{"compound": "NMe2Pr adsorbed on α-cristobalite SiO2(101) with 4.9 single silanols per nm²", "system": "coverage 0.61 per nm², intact", "method": "r²SCAN+rVV10", "surface deformation energy [eV]": 0.26, "adsorbate distortion energy [eV]": 0.03, "interaction energy between the deformed adsorbate and the deformed surface [eV]": -1.27, "change in nonlocal dispersion energy on adsorption [eV]": -0.31}
{"compound": "Hf(NEtMe)4 adsorbed on a free sheet of graphene", "system": "molecular adsorption, coverage 0.77 nm⁻²", "method": "r²SCAN+rVV10", "surface deformation energy [eV]": 0.00, "adsorbate distortion energy [eV]": 0.08, "interaction energy between the deformed adsorbate and the deformed surface [eV]": -0.88, "change in nonlocal dispersion energy on adsorption [eV]": -0.64}
{"compound": "CO on fluorinated monoclinic HfO₂(1̄11) with 18.3 F/nm²", "system": "molecular adsorption, coverage 0.76 nm⁻²", "method": "r²SCAN+rVV10", "remark": "the surface is metastable, as it has a lower form", "surface deformation energy [eV]": 0.21, "adsorbate distortion energy [eV]": 0.00, "interaction energy between the deformed adsorbate and the deformed surface [eV]": -0.61, "change in nonlocal dispersion energy on adsorption [eV]": -0.16, "zero-point energy change upon adsorption (ΔZPE) [eV]": 0.06, "highest-frequency harmonic mode of the adsorbate [cm^-1]": 2254}
{"compound": "NO adsorbed on clean cubic TaN(100) (distorted)", "system": "molecular adsorption, coverage 0.65 nm⁻²", "method": "r²SCAN+rVV10", "remark": "the program warned about an electronic state; the thin slab distorts; the surface is metastable, as it has a lower form; a bond of the surface opens", "surface deformation energy [eV]": 2.00, "adsorbate distortion energy [eV]": 1.51, "interaction energy between the deformed adsorbate and the deformed surface [eV]": -6.98, "change in nonlocal dispersion energy on adsorption [eV]": -0.07, "zero-point energy change upon adsorption (ΔZPE) [eV]": 0.07, "highest-frequency harmonic mode of the adsorbate [cm^-1]": 1059}